Computed values

TiTaC(110) [Imma, No. 74], 6.5 Å thick
functional: DFT (PBE)
work function: 3.95 eV

Li2AuGa(110) [F-43m, No. 216], 10.9 Å thick
functional: DFT-LDA
work function: 3.84 eV

PtNiSi2(100) [Pmn2_1, No. 31], 5.3 Å thick
functional: DFT (PBE)
work function: 4.68 eV

NiTeSe [P3m1], (11-20) surface, 7.4 Å film
functional: DFT (PBE)
work function: 4.73 eV

RuIr(11-20) [P-6m2, No. 187], 8.2 Å thick
functional: DFT (PBE)
work function: 4.74 eV

TiNbO4 [Cmmm], (100) surface, 6.7 Å film
functional: DFT (PBE)
work function: 4.65 eV

TiSn2Se6 [C2/m, No. 12], 2D slab, 1-layer
functional: PBE+D3(BJ)
work function: 5.61 eV

Li2Sn5(100) [P4/mbm, No. 127], 5.1 Å thick
functional: r2SCAN meta-GGA
work function: 3.79 eV

LaSe, (001)-oriented slab, around 9 Å in thickness
functional: WC
work function: 2.44 eV

TiSe(001) [Pnma, No. 62], 12.5 Å thick
functional: r2SCAN meta-GGA
work function: 3.96 eV

marcasite-type NiAs2(100), 4.7 Å thick
functional: DFT (PBEsol)
work function: 4.80 eV

Fe2AsI [P4mm, No. 99], 2D slab, 4-layer stack
functional: PBE+rVV10L
remark: doubtful
work function: 5.19 eV